| Crystal | Space group | Case | Method | Result |
|---|---|---|---|---|
| rutile WO2 | - | +1% biaxial strain in the (100) plane, other dimensions held | OFR2 | calculated VBM–CBM gap 0.00 eV |
| rhombohedral TaNb2W4Cu | R-3m | - | DFT-LDA | density of states within about 0.2 eV of the Fermi energy 0.569 states/eV per atom |